Relaxed structures from a DFT study of Pd at the coincidence interface of Mo(110) with O-terminated α-quartz SiO2(0001)

They can include metastable forms and reference structures, such as a clean host or a free molecule. Learned potentials proposed many of the starting structures, and made any amorphous part.

A periodic cell (Mo101O72PdSi30), relaxed in r2SCAN with the first 35 atoms held:
204
Lattice="-5.4572 7.7176 0 -11.8239 -5.1451 0 0.0711 -0.8247 23.7967" pbc="T T T"
Mo -11.497 -1.322 0.016
Mo -6.066 6.372 0.036
Mo -10.755 -3.882 0.142
Mo -14.227 -1.244 0.085
Mo -3.311 -1.147 0.101
Mo -9.755 1.146 0.109
Mo -10.728 4.047 0.104
Mo -8.928 -1.288 0.152
Mo -15.163 1.236 0.177
Mo -4.249 1.394 0.173
Mo -5.194 3.97 0.153
Si -12.531 -2.792 21.05
Si -7.523 -2.19 21.165
Si -2.848 -1.933 21.163
Si -14.877 1.474 21.179
Si -10.098 1.715 21.177
Si -5.642 1.717 21.191
O -11.284 -2.181 21.86
O -13.486 1.748 22.001
O -7.02 1.66 22.048
O -8.462 -3.113 22.134
O -4.182 -2.129 22.053
O -1.855 1.932 22.136
O -6.837 -1.115 22.19
O -10.925 0.724 22.181
O -9.459 2.805 22.216
O -1.784 -1.354 22.317
O -4.506 1.902 22.337
O -16.039 1.476 22.351
Mo -13.236 3.101 23.634
Mo -7.103 0.399 23.694
Mo -1.542 0.508 23.728
Mo -12.432 0.595 23.664
Mo -7.851 2.904 23.659
Mo -5.852 -2.061 23.792
Mo -11.586 2.619 2.143
Mo -11.58 -5.105 2.209
Mo -9.723 -2.566 2.226
Mo -13.322 0.015 2.229
Mo -10.666 0.046 2.243
Mo -7.89 -0.004 2.248
Mo -5.203 0.037 2.209
Mo -14.249 2.587 2.199
Mo -8.794 2.593 2.156
Mo -6.12 2.617 2.204
Mo -3.339 2.594 2.226
Mo -9.715 5.158 2.215
Mo -7.018 5.182 2.21
Mo -12.468 -2.543 2.254
Mo -7.019 -2.511 2.25
Mo -2.426 0.028 2.281
Mo -4.252 5.175 2.263
Mo -9.743 1.321 4.439
Mo -10.622 3.879 4.435
Mo -7.914 3.88 4.447
Mo -10.627 -3.839 4.471
Mo -14.27 -1.252 4.479
Mo -11.543 -1.276 4.477
Mo -6.081 -1.272 4.451
Mo -3.365 -1.256 4.462
Mo -8.83 -1.246 4.46
Mo -15.181 1.318 4.458
Mo -12.45 1.321 4.459
Mo -7.006 1.312 4.45
Mo -4.275 1.314 4.467
Mo -1.542 1.313 4.463
Mo -13.351 3.883 4.453
Mo -5.185 3.876 4.465
Mo -6.081 6.441 4.474
Mo -11.538 -5.103 6.681
Mo -9.725 -2.551 6.691
Mo -12.45 -2.542 6.682
Mo -7.001 -2.548 6.673
Mo -13.366 0.015 6.681
Mo -10.632 0.043 6.674
Mo -7.909 0.023 6.67
Mo -5.178 0.029 6.678
Mo -2.447 0.013 6.672
Mo -14.281 2.602 6.693
Mo -11.551 2.601 6.69
Mo -8.817 2.61 6.68
Mo -6.091 2.602 6.682
Mo -3.355 2.598 6.69
Mo -9.728 5.159 6.685
Mo -6.996 5.171 6.687
Mo -4.257 5.164 6.702
Mo -10.622 -3.808 8.946
Mo -6.072 -1.279 8.9
Mo -3.367 -1.266 8.924
Mo -11.532 -1.205 8.935
Mo -8.862 -1.24 8.914
Mo -15.18 1.313 8.905
Mo -12.457 1.314 8.888
Mo -9.719 1.317 8.932
Mo -7.02 1.327 8.893
Mo -4.22 1.287 8.9
Mo -1.552 1.268 8.922
Mo -10.624 3.873 8.944
Mo -7.927 3.897 8.948
Mo -5.166 3.891 8.942
Mo -6.083 6.457 8.883
Mo -14.282 -1.279 8.961
Mo -13.376 3.885 8.956
Mo -5.19 0.043 10.948
Mo -7.005 5.316 10.947
Mo -11.44 -5.16 11.047
Pd -12.464 -2.538 10.983
Mo -7.898 -0.008 10.963
Mo -11.538 2.471 10.952
Mo -7.1 -2.386 11.105
Mo -13.461 0.111 11.078
Mo -5.99 2.43 11.052
Mo -10.833 -0.079 11.245
Mo -2.249 0.13 11.198
Mo -14.222 2.613 11.162
Mo -4.312 5.171 11.152
Mo -9.557 -2.502 11.268
Mo -3.55 2.563 11.252
Mo -8.811 2.752 11.251
Mo -9.766 4.991 11.259
O -4.088 -0.835 12.493
O -10.159 -4.144 12.566
O -14.743 -0.917 12.562
O -8.963 0.819 12.56
O -12.698 2.727 12.714
O -7.211 2.856 12.713
O -5.832 5.081 12.7
O -5.873 -2.792 12.798
O -10.163 -1.372 12.915
O -12.455 0.051 12.9
O -0.622 0.088 12.861
O -2.974 1.38 12.867
Si -3.683 0.186 13.713
Si -11.928 3.726 13.734
Si -6.476 3.959 13.668
Si -11.159 -4.732 13.786
Si -13.583 -0.739 13.753
Si -9.302 -0.261 13.752
O -13.014 -2.138 14.278
O -15.756 1.743 14.333
O -7.996 -0.884 14.477
O -10.738 2.973 14.542
O -5.299 3.222 14.49
O -4.933 0.646 14.62
O -2.636 -0.549 14.685
O -7.518 4.592 14.715
O -7.541 -3.439 14.816
O -10.194 0.424 14.899
O -11.503 -3.93 15.144
O -14.184 -0.079 15.093
Si -5.399 1.941 15.466
Si -7.798 -2.049 15.593
Si -10.527 1.809 15.649
Si -8.065 5.829 15.578
Si -12.506 -2.772 15.667
Si -15.221 1.015 15.663
O -4.088 -2.296 16.046
O -6.903 1.713 15.979
O -4.662 5.507 16.425
O -9.124 -2.179 16.477
O -11.868 1.587 16.489
O -11.687 -1.754 16.618
O -6.567 -1.732 16.57
O -1.918 1.841 16.561
O -14.431 1.954 16.719
O -9.343 2.19 16.675
O -4.49 2.248 16.743
O -7.16 6.156 16.865
Si -5.127 -1.974 17.229
Si -7.869 1.906 17.255
Si -10.337 -1.907 17.494
Si -13.045 1.829 17.549
Si -3.108 2.335 17.545
Si -5.702 6.062 17.534
O -11.57 -5.371 18.048
O -4.703 -0.607 17.964
O -14.735 -1.304 18.082
O -7.786 0.561 18.154
O -7.441 3.166 18.168
O -10.552 4.516 18.28
O -10.105 -0.557 18.356
O -12.791 3.204 18.366
O -10.417 -3.125 18.531
O -13.076 0.608 18.602
O -3.231 1.38 18.835
O -5.791 5.1 18.814
Si -10.954 -4.461 19.221
Si -8.78 -0.168 19.207
Si -13.912 -0.591 19.278
Si -4.076 0.083 19.271
Si -11.525 3.673 19.261
Si -6.688 3.902 19.39
O -8.196 -1.515 19.864
O -10.853 2.366 19.91
O -12.972 -1.697 19.951
O -3.002 -0.872 19.981
O -15.193 2.568 20.034
O -5.656 2.942 20.154
O -12.136 -4.149 20.267
O -5.283 0.414 20.3
O -14.859 0.031 20.437
O -8.988 0.82 20.444
O -6.402 -3.134 20.527
O -7.76 4.429 20.48

A periodic cell (Mo100O72PdSi30), relaxed in r2SCAN with the first 35 atoms held:
203
Lattice="-5.4572 7.7176 0 -11.8239 -5.1451 0 0.0711 -0.8247 23.7967" pbc="T T T"
Mo -11.497 -1.322 0.016
Mo -6.066 6.372 0.036
Mo -10.755 -3.882 0.142
Mo -14.227 -1.244 0.085
Mo -3.311 -1.147 0.101
Mo -9.755 1.146 0.109
Mo -10.728 4.047 0.104
Mo -8.928 -1.288 0.152
Mo -15.163 1.236 0.177
Mo -4.249 1.394 0.173
Mo -5.194 3.97 0.153
Si -12.531 -2.792 21.05
Si -7.523 -2.19 21.165
Si -2.848 -1.933 21.163
Si -14.877 1.474 21.179
Si -10.098 1.715 21.177
Si -5.642 1.717 21.191
O -11.284 -2.181 21.86
O -13.486 1.748 22.001
O -7.02 1.66 22.048
O -8.462 -3.113 22.134
O -4.182 -2.129 22.053
O -1.855 1.932 22.136
O -6.837 -1.115 22.19
O -10.925 0.724 22.181
O -9.459 2.805 22.216
O -1.784 -1.354 22.317
O -4.506 1.902 22.337
O -16.039 1.476 22.351
Mo -13.236 3.101 23.634
Mo -7.103 0.399 23.694
Mo -1.542 0.508 23.728
Mo -12.432 0.595 23.664
Mo -7.851 2.904 23.659
Mo -5.852 -2.061 23.792
Mo -11.584 2.624 2.145
Mo -11.581 -5.102 2.209
Mo -9.723 -2.564 2.229
Mo -13.32 0.017 2.231
Mo -10.663 0.048 2.246
Mo -7.887 -0.003 2.249
Mo -5.2 0.039 2.212
Mo -14.245 2.588 2.199
Mo -8.792 2.594 2.157
Mo -6.118 2.619 2.208
Mo -3.337 2.595 2.227
Mo -9.711 5.159 2.217
Mo -7.017 5.185 2.212
Mo -12.469 -2.539 2.253
Mo -7.017 -2.508 2.255
Mo -2.425 0.03 2.285
Mo -4.251 5.177 2.265
Mo -9.74 1.324 4.44
Mo -10.618 3.882 4.44
Mo -10.626 -3.829 4.464
Mo -11.54 -1.276 4.48
Mo -6.077 -1.269 4.451
Mo -3.362 -1.254 4.468
Mo -14.265 -1.25 4.48
Mo -8.83 -1.238 4.467
Mo -15.182 1.326 4.457
Mo -12.445 1.322 4.462
Mo -7.004 1.316 4.456
Mo -4.268 1.313 4.475
Mo -1.541 1.316 4.471
Mo -13.35 3.889 4.454
Mo -7.909 3.885 4.456
Mo -5.177 3.877 4.462
Mo -6.082 6.448 4.482
Mo -11.542 -5.093 6.679
Mo -12.45 -2.538 6.7
Mo -9.724 -2.544 6.698
Mo -6.992 -2.544 6.674
Mo -13.357 0.018 6.675
Mo -10.639 0.036 6.702
Mo -7.904 0.026 6.672
Mo -5.163 0.028 6.694
Mo -2.439 0.026 6.7
Mo -14.275 2.605 6.682
Mo -11.546 2.607 6.692
Mo -8.823 2.604 6.676
Mo -6.079 2.603 6.676
Mo -3.356 2.605 6.703
Mo -9.715 5.174 6.694
Mo -6.985 5.174 6.69
Mo -4.256 5.166 6.69
Mo -6.054 6.492 8.847
Mo -10.622 -3.808 8.926
Mo -14.281 -1.259 8.933
Mo -6.064 -1.268 8.908
Mo -8.851 -1.23 8.912
Mo -15.171 1.323 8.869
Mo -12.458 1.326 8.879
Mo -9.713 1.312 8.935
Mo -7.004 1.341 8.894
Mo -4.22 1.277 8.889
Mo -13.375 3.891 8.944
Mo -7.928 3.852 8.909
Mo -11.569 -1.254 9.025
Mo -3.301 -1.284 8.981
Mo -1.536 1.33 9.026
Mo -10.618 3.894 8.96
Mo -5.167 3.913 8.956
Mo -11.549 2.489 10.941
Pd -7.136 5.286 10.949
Mo -11.5 -5.16 10.981
Mo -7.871 -0.004 10.97
Mo -5.208 0.061 10.97
Mo -5.948 2.441 11.041
Mo -7.119 -2.388 11.085
Mo -13.423 0.105 11.052
Mo -14.262 2.603 11.137
Mo -4.278 5.249 11.131
Mo -9.613 -2.474 11.226
Mo -10.78 0.005 11.197
Mo -2.353 0.206 11.197
Mo -3.441 2.545 11.195
Mo -8.801 2.817 11.232
Mo -9.848 4.983 11.325
O -10.233 -4.092 12.518
O -14.673 -0.96 12.483
O -4.099 -0.818 12.525
O -8.911 0.824 12.573
O -12.744 2.769 12.674
O -7.169 2.928 12.665
O -5.604 5.07 12.695
O -5.909 -2.771 12.829
O -0.667 0.073 12.786
O -10.179 -1.348 12.869
O -12.437 0.056 12.86
O -2.994 1.417 12.894
Si -6.407 4.029 13.614
Si -11.213 -4.721 13.731
Si -13.56 -0.735 13.718
Si -9.301 -0.27 13.733
Si -3.711 0.223 13.735
Si -11.964 3.721 13.734
O -12.992 -2.115 14.27
O -15.756 1.787 14.278
O -8.012 -0.919 14.464
O -10.778 2.944 14.521
O -5.32 3.241 14.514
O -4.983 0.667 14.617
O -7.485 4.707 14.6
O -2.662 -0.471 14.731
O -7.573 -3.467 14.829
O -10.195 0.408 14.885
O -14.205 -0.053 15.023
O -11.577 -3.969 15.115
Si -5.444 1.957 15.472
Si -7.805 -2.064 15.596
Si -15.231 1.046 15.605
Si -10.549 1.788 15.634
Si -8.057 5.863 15.551
Si -12.531 -2.779 15.657
O -4.065 -2.315 16.029
O -6.951 1.728 15.97
O -4.665 5.533 16.376
O -9.117 -2.174 16.5
O -6.55 -1.75 16.541
O -11.89 1.548 16.47
O -1.966 1.867 16.535
O -11.69 -1.788 16.616
O -14.438 1.962 16.681
O -9.381 2.187 16.672
O -4.542 2.24 16.764
O -7.156 6.148 16.85
Si -5.112 -1.994 17.209
Si -7.908 1.9 17.254
Si -10.346 -1.919 17.501
Si -13.063 1.819 17.528
Si -3.146 2.337 17.541
Si -5.695 6.053 17.509
O -4.701 -0.63 17.959
O -11.573 -5.388 18.055
O -14.768 -1.307 18.089
O -7.817 0.543 18.134
O -7.477 3.147 18.184
O -12.79 3.191 18.345
O -10.551 4.496 18.261
O -10.134 -0.569 18.37
O -10.419 -3.139 18.533
O -13.108 0.603 18.586
O -3.239 1.369 18.823
O -5.782 5.065 18.77
Si -10.959 -4.472 19.223
Si -8.799 -0.175 19.206
Si -11.53 3.666 19.247
Si -13.929 -0.598 19.277
Si -4.084 0.073 19.265
Si -6.692 3.892 19.379
O -12.98 -1.701 19.947
O -8.213 -1.515 19.872
O -10.865 2.364 19.916
O -3.006 -0.871 19.983
O -15.192 2.564 20.033
O -5.658 2.94 20.152
O -12.138 -4.153 20.271
O -5.288 0.414 20.294
O -14.863 0.027 20.444
O -8.989 0.827 20.435
O -6.408 -3.127 20.505
O -7.748 4.437 20.475

A periodic cell (Mo100O72PdSi30), relaxed in r2SCAN with the first 35 atoms held:
203
Lattice="-5.4572 7.7176 0 -11.8239 -5.1451 0 0.0711 -0.8247 23.7967" pbc="T T T"
Mo -11.497 -1.322 0.016
Mo -6.066 6.372 0.036
Mo -10.755 -3.882 0.142
Mo -14.227 -1.244 0.085
Mo -3.311 -1.147 0.101
Mo -9.755 1.146 0.109
Mo -10.728 4.047 0.104
Mo -8.928 -1.288 0.152
Mo -15.163 1.236 0.177
Mo -4.249 1.394 0.173
Mo -5.194 3.97 0.153
Si -12.531 -2.792 21.05
Si -7.523 -2.19 21.165
Si -2.848 -1.933 21.163
Si -14.877 1.474 21.179
Si -10.098 1.715 21.177
Si -5.642 1.717 21.191
O -11.284 -2.181 21.86
O -13.486 1.748 22.001
O -7.02 1.66 22.048
O -8.462 -3.113 22.134
O -4.182 -2.129 22.053
O -1.855 1.932 22.136
O -6.837 -1.115 22.19
O -10.925 0.724 22.181
O -9.459 2.805 22.216
O -1.784 -1.354 22.317
O -4.506 1.902 22.337
O -16.039 1.476 22.351
Mo -13.236 3.101 23.634
Mo -7.103 0.399 23.694
Mo -1.542 0.508 23.728
Mo -12.432 0.595 23.664
Mo -7.851 2.904 23.659
Mo -5.852 -2.061 23.792
Mo -11.586 2.618 2.147
Mo -11.582 -5.105 2.208
Mo -9.725 -2.565 2.228
Mo -13.322 0.013 2.231
Mo -10.666 0.045 2.247
Mo -5.206 0.037 2.208
Mo -14.249 2.586 2.201
Mo -8.798 2.593 2.159
Mo -6.123 2.615 2.208
Mo -3.339 2.594 2.228
Mo -9.716 5.156 2.215
Mo -7.02 5.181 2.211
Mo -12.468 -2.544 2.255
Mo -7.021 -2.512 2.255
Mo -7.892 -0.005 2.253
Mo -2.43 0.027 2.285
Mo -4.255 5.174 2.262
Mo -9.745 1.32 4.444
Mo -10.627 3.878 4.446
Mo -10.634 -3.84 4.473
Mo -14.271 -1.259 4.472
Mo -11.545 -1.278 4.486
Mo -6.082 -1.273 4.457
Mo -3.369 -1.255 4.461
Mo -8.838 -1.244 4.469
Mo -15.183 1.314 4.457
Mo -12.45 1.317 4.468
Mo -7.011 1.312 4.452
Mo -4.277 1.309 4.475
Mo -1.545 1.314 4.465
Mo -13.359 3.884 4.451
Mo -7.921 3.879 4.451
Mo -5.188 3.871 4.464
Mo -6.088 6.441 4.477
Mo -11.552 -5.102 6.676
Mo -9.726 -2.554 6.707
Mo -12.45 -2.542 6.701
Mo -7.013 -2.549 6.67
Mo -13.366 0.007 6.676
Mo -10.641 0.033 6.705
Mo -7.924 0.025 6.685
Mo -5.186 0.027 6.681
Mo -2.443 0.022 6.698
Mo -14.285 2.602 6.683
Mo -11.562 2.599 6.693
Mo -8.832 2.598 6.691
Mo -6.101 2.601 6.682
Mo -3.357 2.593 6.694
Mo -9.726 5.166 6.68
Mo -7.002 5.168 6.687
Mo -4.265 5.164 6.689
Mo -10.625 -3.825 8.924
Mo -14.282 -1.271 8.939
Mo -6.088 -1.292 8.898
Mo -3.377 -1.263 8.926
Mo -8.863 -1.23 8.905
Mo -15.194 1.313 8.867
Mo -12.489 1.291 8.851
Mo -7.031 1.318 8.902
Mo -4.23 1.28 8.898
Mo -10.622 3.912 8.915
Mo -5.168 3.889 8.927
Mo -6.087 6.451 8.871
Mo -11.554 -1.263 9.044
Mo -9.781 1.331 8.993
Mo -1.522 1.321 9.01
Mo -13.375 3.868 8.975
Mo -7.932 3.876 8.963
Mo -6.997 5.299 10.931
Mo -11.489 -5.145 11.031
Mo -7.878 -0.029 10.988
Mo -5.221 0.036 10.954
Mo -13.406 0.126 11.001
Mo -5.97 2.431 11.033
Pd -11.429 2.477 10.961
Mo -7.144 -2.403 11.09
Mo -4.27 5.199 11.114
Mo -9.66 -2.491 11.218
Mo -10.721 -0.157 11.245
Mo -2.297 0.059 11.16
Mo -14.25 2.549 11.167
Mo -3.497 2.534 11.204
Mo -9.762 4.933 11.242
Mo -8.716 2.771 11.32
O -10.248 -4.114 12.504
O -14.678 -0.955 12.492
O -4.158 -0.846 12.515
O -8.955 0.794 12.59
O -5.787 5.027 12.647
O -5.929 -2.908 12.733
O -7.162 2.809 12.75
O -12.387 0.005 12.793
O -0.658 0.073 12.831
O -2.965 1.361 12.828
O -12.962 2.703 12.771
O -10.138 -1.415 12.94
Si -13.532 -0.733 13.684
Si -3.697 0.193 13.697
Si -12.019 3.634 13.691
Si -6.443 3.955 13.664
Si -11.203 -4.721 13.759
Si -9.277 -0.301 13.773
O -12.992 -2.117 14.267
O -15.769 1.77 14.29
O -10.803 2.851 14.442
O -7.955 -0.912 14.476
O -5.273 3.257 14.525
O -4.928 0.682 14.614
O -2.651 -0.533 14.678
O -7.508 4.623 14.661
O -7.501 -3.459 14.858
O -10.177 0.356 14.931
O -14.137 -0.011 14.99
O -11.538 -3.943 15.132
Si -5.396 1.96 15.478
Si -7.766 -2.064 15.61
Si -15.192 1.043 15.604
Si -10.538 1.769 15.617
Si -8.055 5.838 15.555
Si -12.515 -2.764 15.658
O -4.064 -2.31 16.049
O -6.907 1.731 15.968
O -4.614 5.517 16.39
O -9.106 -2.172 16.48
O -11.855 1.554 16.494
O -1.941 1.861 16.538
O -11.681 -1.768 16.617
O -6.546 -1.728 16.593
O -9.349 2.214 16.615
O -14.408 1.972 16.675
O -4.511 2.245 16.777
O -7.12 6.154 16.823
Si -5.099 -1.978 17.235
Si -7.891 1.915 17.232
Si -10.328 -1.914 17.49
Si -13.04 1.833 17.534
Si -5.666 6.048 17.501
Si -3.113 2.342 17.55
O -11.552 -5.391 18.049
O -4.669 -0.608 17.961
O -14.732 -1.298 18.08
O -7.818 0.566 18.127
O -7.472 3.164 18.166
O -12.775 3.21 18.343
O -10.529 4.517 18.293
O -10.117 -0.568 18.364
O -10.406 -3.138 18.519
O -13.096 0.624 18.601
O -3.214 1.387 18.842
O -5.774 5.066 18.765
Si -10.949 -4.467 19.217
Si -8.786 -0.166 19.201
Si -13.913 -0.585 19.279
Si -4.063 0.09 19.274
Si -11.519 3.674 19.257
Si -6.69 3.896 19.372
O -8.191 -1.507 19.863
O -10.859 2.364 19.912
O -12.972 -1.689 19.956
O -2.993 -0.862 19.991
O -15.188 2.571 20.038
O -5.665 2.936 20.147
O -12.135 -4.145 20.258
O -5.278 0.417 20.295
O -14.865 0.03 20.439
O -8.988 0.825 20.438
O -6.406 -3.136 20.523
O -7.749 4.44 20.467

A periodic cell (Mo100O72PdSi30), relaxed in r2SCAN with the first 35 atoms held:
203
Lattice="-5.4572 7.7176 0 -11.8239 -5.1451 0 0.0711 -0.8247 23.7967" pbc="T T T"
Mo -11.497 -1.322 0.016
Mo -6.066 6.372 0.036
Mo -10.755 -3.882 0.142
Mo -14.227 -1.244 0.085
Mo -3.311 -1.147 0.101
Mo -9.755 1.146 0.109
Mo -10.728 4.047 0.104
Mo -8.928 -1.288 0.152
Mo -15.163 1.236 0.177
Mo -4.249 1.394 0.173
Mo -5.194 3.97 0.153
Si -12.531 -2.792 21.05
Si -7.523 -2.19 21.165
Si -2.848 -1.933 21.163
Si -14.877 1.474 21.179
Si -10.098 1.715 21.177
Si -5.642 1.717 21.191
O -11.284 -2.181 21.86
O -13.486 1.748 22.001
O -7.02 1.66 22.048
O -8.462 -3.113 22.134
O -4.182 -2.129 22.053
O -1.855 1.932 22.136
O -6.837 -1.115 22.19
O -10.925 0.724 22.181
O -9.459 2.805 22.216
O -1.784 -1.354 22.317
O -4.506 1.902 22.337
O -16.039 1.476 22.351
Mo -13.236 3.101 23.634
Mo -7.103 0.399 23.694
Mo -1.542 0.508 23.728
Mo -12.432 0.595 23.664
Mo -7.851 2.904 23.659
Mo -5.852 -2.061 23.792
Mo -11.585 2.617 2.139
Mo -11.581 -5.105 2.211
Mo -9.724 -2.565 2.225
Mo -13.321 0.013 2.23
Mo -10.662 0.045 2.244
Mo -7.886 -0.004 2.248
Mo -5.2 0.036 2.208
Mo -14.248 2.586 2.197
Mo -8.793 2.593 2.155
Mo -6.118 2.617 2.205
Mo -3.338 2.594 2.227
Mo -9.714 5.157 2.212
Mo -7.017 5.182 2.21
Mo -12.466 -2.543 2.254
Mo -7.018 -2.512 2.25
Mo -2.426 0.029 2.28
Mo -4.252 5.175 2.264
Mo -9.739 1.321 4.435
Mo -7.002 1.315 4.448
Mo -13.35 3.882 4.445
Mo -10.618 3.879 4.435
Mo -7.911 3.884 4.444
Mo -10.625 -3.837 4.472
Mo -14.267 -1.251 4.478
Mo -11.539 -1.276 4.483
Mo -6.077 -1.27 4.451
Mo -3.363 -1.255 4.463
Mo -8.831 -1.243 4.461
Mo -15.183 1.317 4.459
Mo -12.448 1.316 4.455
Mo -4.267 1.315 4.472
Mo -1.539 1.319 4.465
Mo -5.182 3.877 4.464
Mo -6.083 6.449 4.475
Mo -11.543 -5.101 6.682
Mo -12.454 -2.542 6.697
Mo -9.718 -2.549 6.691
Mo -6.999 -2.542 6.654
Mo -13.363 0.018 6.678
Mo -10.638 0.025 6.697
Mo -7.906 0.02 6.668
Mo -5.175 0.036 6.678
Mo -2.432 0.031 6.695
Mo -14.271 2.604 6.685
Mo -11.548 2.59 6.668
Mo -8.815 2.599 6.676
Mo -6.094 2.611 6.677
Mo -3.354 2.603 6.698
Mo -9.72 5.165 6.681
Mo -6.994 5.17 6.686
Mo -4.256 5.175 6.689
Mo -10.61 -3.797 8.928
Mo -14.282 -1.261 8.95
Mo -6.061 -1.289 8.889
Mo -8.831 -1.233 8.898
Mo -3.322 -1.221 8.897
Mo -15.187 1.329 8.886
Mo -12.45 1.318 8.891
Mo -9.723 1.312 8.932
Mo -6.996 1.34 8.88
Mo -4.218 1.284 8.893
Mo -10.663 3.843 8.863
Mo -13.355 3.875 8.93
Mo -7.956 3.907 8.945
Mo -5.182 3.911 8.928
Mo -6.083 6.471 8.882
Mo -11.54 -1.248 8.999
Mo -1.504 1.341 9.008
Mo -11.483 -5.103 11.03
Mo -7.786 0.021 10.97
Mo -5.188 0.018 10.977
Mo -13.438 0.103 11.027
Mo -11.511 2.478 11.036
Mo -5.989 2.514 10.981
Pd -9.69 4.976 10.987
Mo -6.902 5.327 11.042
Mo -7.086 -2.435 11.114
Mo -4.334 5.213 11.144
Mo -9.513 -2.47 11.203
Mo -10.85 -0.021 11.239
Mo -2.257 0.087 11.176
Mo -3.56 2.543 11.205
Mo -14.229 2.59 11.152
Mo -8.946 2.341 11.258
O -7.299 3.392 12.389
O -10.191 -4.056 12.508
O -14.72 -0.954 12.483
O -4.17 -0.798 12.531
O -6.131 -2.925 12.8
O -9.984 -1.208 12.817
O -12.392 -0.164 12.788
O -0.627 0.208 12.832
O -8.444 0.915 12.798
O -2.99 1.392 12.838
O -12.8 2.529 12.786
O -5.699 5.264 12.833
Si -6.462 4.09 13.632
Si -13.586 -0.792 13.694
Si -3.676 0.199 13.714
Si -11.156 -4.647 13.762
Si -9.108 -0.208 13.775
Si -12.09 3.604 13.779
O -13.096 -2.17 14.321
O -15.707 1.857 14.295
O -5.408 3.086 14.304
O -7.934 -0.991 14.552
O -2.592 -0.548 14.646
O -10.824 2.95 14.569
O -4.882 0.613 14.701
O -7.473 4.602 14.762
O -7.686 -3.581 14.894
O -10.101 0.44 14.865
O -14.171 -0.011 14.97
O -11.5 -3.888 15.148
Si -5.424 1.933 15.435
Si -15.197 1.066 15.595
Si -10.519 1.784 15.647
Si -8.048 5.861 15.582
Si -12.536 -2.773 15.699
Si -7.83 -2.163 15.659
O -4.066 -2.275 16.049
O -6.907 1.692 15.988
O -4.659 5.552 16.331
O -9.161 -2.181 16.538
O -11.839 1.475 16.499
O -6.576 -1.902 16.619
O -11.728 -1.739 16.643
O -1.934 1.815 16.599
O -14.398 1.931 16.703
O -9.345 2.209 16.669
O -4.496 2.389 16.658
O -7.146 6.198 16.868
Si -5.109 -2.023 17.243
Si -7.881 1.892 17.257
Si -10.383 -1.893 17.531
Si -13.017 1.8 17.539
Si -3.148 2.36 17.528
Si -5.671 6.062 17.494
O -4.751 -0.631 17.971
O -11.53 -5.393 18.055
O -14.735 -1.289 18.076
O -7.815 0.533 18.135
O -7.442 3.137 18.181
O -12.742 3.196 18.313
O -10.473 4.482 18.31
O -10.147 -0.544 18.392
O -10.465 -3.109 18.567
O -13.08 0.617 18.632
O -5.752 5.055 18.742
O -3.33 1.394 18.8
Si -10.961 -4.468 19.237
Si -8.799 -0.17 19.214
Si -13.919 -0.59 19.284
Si -4.116 0.072 19.267
Si -11.506 3.665 19.251
Si -6.668 3.898 19.372
O -8.222 -1.514 19.878
O -10.876 2.352 19.923
O -12.985 -1.705 19.95
O -3.024 -0.855 19.989
O -15.186 2.579 20.044
O -5.646 2.948 20.16
O -12.151 -4.165 20.279
O -5.315 0.406 20.304
O -14.871 0.028 20.441
O -8.977 0.839 20.439
O -6.41 -3.125 20.499
O -7.733 4.455 20.455
